According to GGA-PBEsol, La<sub>3</sub>AgAl<sub>3</sub>Ge<sub>2</sub> in P-62m has a DOS within ~0.2 eV of E<sub>F</sub> of 0.469 states/eV per atom, a G<sub>VRH</sub> of 36.60 GPa, an E<sub>VRH</sub> of 94.43 GPa, a stiffness matrix element C11 of 97.89 GPa, a stiffness matrix element C12 of 60.90 GPa and a stiffness matrix element C13 of 54.77 GPa.
According to r2SCAN+SOC, In<sub>2</sub>Te in Cmcm has a DOS within ~0.2 eV of E<sub>F</sub> of 0.353 states/eV per atom.
At the HSE06 hybrid DFT level, the MgNi<sub>2</sub>Ga(110) surface in P4/mmm (d<sub>slab</sub> = 4.1 Å) (remark: doubtful) shows a DOS within ~0.2 eV of E<sub>F</sub> of 0.528 states/eV per atom.
At the SCAN+rVV10 level, CoNi<sub>2</sub>Al<sub>4</sub> in R-3m shows a DOS within ~0.2 eV of E<sub>F</sub> of 0.224 states/eV per atom.
According to HSE03, the (10-10) surface of Y3MnAl3Si2 in P-62m (5.9 Å film) (remark: not the ground state) has a DOS within ~0.2 eV of E<sub>F</sub> of 0.313 states/eV per atom, a spin polarization around the Fermi energy of -41.94 % and a maximum site-projected spin moment of 3.918 μB.
According to GGA-PBEsol, the CaNi<sub>2</sub>Ga<sub>2</sub>(100) surface in P4/nmm (d<sub>slab</sub> = 4.1 Å) (remark: doubtful) has a DOS within ~0.2 eV of E<sub>F</sub> of 0.399 states/eV per atom.
At the rMS-RPBEl level, the Ta<sub>8</sub>Au(110) surface in I4/mmm (d<sub>slab</sub> = 20.4 Å) shows a DOS within ~0.2 eV of E<sub>F</sub> of 0.912 states/eV per atom.
At the HSE06 hybrid DFT level, the LaPdAgSn<sub>2</sub>(100) surface in P4/nmm (d<sub>slab</sub> = 6.8 Å) shows a DOS within ~0.2 eV of E<sub>F</sub> of 0.564 states/eV per atom.
At the HSE06 hybrid DFT level, a thin (100)-oriented layer of Ni<sub>2</sub>AgSn (thickness ≈ 9 Å, indexed as {0001} in the underlying hexagonal cell, Ge substituted for the outermost Sn) shows a DOS within ~0.2 eV of E<sub>F</sub> of 0.391 states/eV per atom.
At the GGA-PBEsol level, the LaRhGeO(100) surface in P4/nmm (d<sub>slab</sub> = 6.2 Å) shows a DOS within ~0.2 eV of E<sub>F</sub> of 0.402 states/eV per atom.
At the DFT-LDA level, a nanosheet of Ti<sub>2</sub>CF<sub>2</sub> MXene (1 layer thick) shows a DOS within ~0.2 eV of E<sub>F</sub> of 0.364 states/eV per atom.
At the GGA-PBEsol level, the ordered Hf<sub>0.5</sub>Ti<sub>0.5</sub>TaGe(100) surface in I4mm (d<sub>slab</sub> = 5.7 Å) shows a DOS within ~0.2 eV of E<sub>F</sub> of 1.203 states/eV per atom.